First-principles data

formula  system  theory  remark  quadrupole coupling C_Q of ¹⁷O [MHz]
low-density a-InGaZnO$_{4}$ model with ρ = 4.75 g·cm⁻³  O atom (bonded to 1 In, 1 Ga and 1 Zn at 1.87 to 2.09 Å), defect-free, melt-quenched sample 2  LAK on r2SCAN geometries  such values missed their lab check; a learned potential made the glass  4.83